Simulation summary

## Ba₂NBr in #166
r2SCAN and r2SCAN+rVV10 results
static dielectric constant: 32.1

## Fe₄O₃F₅ in #63
r2SCAN+U and HSE06 results
static dielectric constant: 13.8

## Pd(SO₄)₂ in #12
r2SCAN and r2SCAN+rVV10 results
static dielectric constant: 6.8

## RbGaH₂AsO₄F₃ in #15
DFT (r2SCAN) results
static dielectric constant: 6.3